DFT results

Calculations on Hf(NMe2)4 adsorbed on TiN(111), with a full layer of O in the places of the next N (undissociated, 0.68 molecules/nm²) with rev-vdW-DF2 (remark: an idealized termination; a bond of the surface opens) yield a length of the shortest adsorbate-to-surface N-Ti bond of 2.06 Å.